Computed values

At the r²SCAN level, the cerium samarium nitride CeSmN₂ in No. 166 shows a calculated density of 8.15 g/cm3, a signed distance to the hull of all other phases (positive above) of 1 meV per atom and a DOS at the Fermi level of 0.48 per eV per atom. According to r2SCAN+rVV10, LaAgSb2 in P4/nmm has a calculated density of 7.70 g/cm3, an E_coh per atom of 4.11 eV/atom and a DOS at the Fermi level of 0.167 per eV per atom. At the r2SCAN+rVV10 level, Na₅TlC₁₂(BH₄)₂ in No. 11 shows a calculated density of 2.57 g/cm3, a signed distance to the hull of all other phases (positive above) of 30 meV per atom, an E_coh per atom of 4.87 eV/atom and a DOS at the Fermi level of 0.19 per eV per atom. According to r2SCAN+rVV10, Cs2Th3Ir7Si7 in Amm2 has a calculated density of 9.42 g/cm3, an E_coh per atom of 6.58 eV/atom and a DOS at the Fermi level of 0.442 per eV per atom.